Task: estimate the ωB97X-D3(BJ) result for gaseous BCl2(OiPr)⁻ (doublet, anion of: dichloro(isopropoxy)borane) (remark: the ion is at best metastable).
Answer: net atomic charge of boron in the Hirshfeld scheme -0.08 e, min. signed Hirshfeld charge on one Cl atom -0.31 e, highest net charge on an individual chlorine atom from Hirshfeld population analysis -0.30 e, total Hirshfeld charge of the OCH(CH₃)₂ fragment -0.31 e, B Hirshfeld spin population 0.64 and minimum Hirshfeld spin population on any Cl atom 0.10

Q: What does ωB97X-D3(BJ) give for gaseous BMe2(NH3) (name: amminedimethylboron)?
A: The net atomic charge of boron in the Hirshfeld scheme is -0.06 e, the net Hirshfeld charge of each methyl (CH3) ligand is -0.16 e, the net Hirshfeld charge on coordinated NH₃ is 0.38 e, the B Hirshfeld spin population is 0.67, the unpaired spin population on each methyl ligand from Hirshfeld analysis is 0.1 and the Hirshfeld spin population on the NH3 ligand is 0.12.